Calculated properties

Compound	System	Method	Remark	Ligand-uptake reaction energy [eV]
fluorinated m-ZrO2(-111), F areal density 18.0 × 10¹⁴ cm⁻²	reaction Zr(tfac)* + F* + Htfac(g) → Zr(tfac)2* + HF(g) (tfac = trifluoroacetylacetonate) at a top Zr atom (originally bonded to 6 F; already out on the surface, 6.4 Å from its lattice site), in a rebuilt form of the surface, 1.33 nm² cell	RPBE//r²SCAN+rVV10	not checked against measurements; crowded by its periodic images; the surface has many rebuilt forms, and lower ones may exist; the surface is metastable, as it has a lower form	0.42